Computed values

crystal	symmetry	system	method	result
SrNiAuAg	R3m, No. 160	-	SCAN	electronic DOS in a window of about ±0.2 eV centered on the Fermi energy 0.504 states/eV per atom; average Fermi velocity 5.445 10⁵ m/s
LaPd2Al3	P6/mmm, No. 191	-	r2SCAN	electronic DOS in a window of about ±0.2 eV centered on the Fermi energy 0.430 states/eV per atom; unscreened plasma energy averaged over polarisation directions 5.533 eV; Drude plasma frequency for light polarized in the basal plane 5.737 eV; Drude ħω_p (c-axis component) 5.100 eV; orientationally averaged ρλ figure of merit 12.00 10⁻¹⁶ Ω m²; in-plane ρλ product 10.75 10⁻¹⁶ Ω m²
BaAgAl3	I4mm	-	HSE06	electronic DOS in a window of about ±0.2 eV centered on the Fermi energy 0.372 states/eV per atom
Hf2C	P-31m, No. 162	-	rSCAN	electronic DOS in a window of about ±0.2 eV centered on the Fermi energy 0.800 states/eV per atom
Zr2Ti2PbP	I4mm, No. 107	-	PBEsol	electronic DOS in a window of about ±0.2 eV centered on the Fermi energy 0.857 states/eV per atom; Hill shear modulus 59.36 GPa; modulus of elasticity (Hill average) 154.9 GPa; elastic stiffness coefficient c11 169.3 GPa; elastic stiffness coefficient c12 117.9 GPa; elastic stiffness coefficient c13 99.55 GPa
WOBr3	C2/m, No. 12	-	LDA	electronic DOS in a window of about ±0.2 eV centered on the Fermi energy 0.915 states/eV per atom
CdSn	Pm-3m, No. 221	-	r2SCAN+rVV10	electronic DOS in a window of about ±0.2 eV centered on the Fermi energy 0.457 states/eV per atom; average Fermi velocity 13.12 10⁵ m/s
CaScAg2Pb2	P-3m1, No. 164	on the lattice of CaScCu2Pb2	PBEsol	electronic DOS in a window of about ±0.2 eV centered on the Fermi energy 0.453 states/eV per atom